{"compound": "ordered SnS₁.₇₅Se₀.₂₅", "space_group": "Pm", "system": "bismuth substituting for tin (site 4 of 4), substituted fraction x = 1/8", "method": "PET-OMat-S+D3(BJ) (machine-learned potential)", "ΔE_sub [eV]": 1.2}
{"compound": "ordered CuIn₀.₅Al₀.₅O₂", "space_group": "R3̄m", "system": "mercury substituting for indium, substituted fraction x = 1/4", "method": "AM05", "remark": "doubtful: it includes the strain energy of another functional's geometry", "ΔE_sub [eV]": 3.4}
{"compound": "SrAg₄Sb₂ (strontium silver antimonide)", "space_group": "R3̄m", "system": "selenium substituting for antimony, substituted fraction x = 1/8", "method": "PET-MAD-S 1.6 (machine-learned potential)", "ΔE_sub [eV]": -0.8}
{"compound": "delta-WN", "system": "niobium substituting for tungsten, substituted fraction x = 1/18", "method": "PET-OMat-S (machine-learned potential)", "ΔE_sub [eV]": -2.0}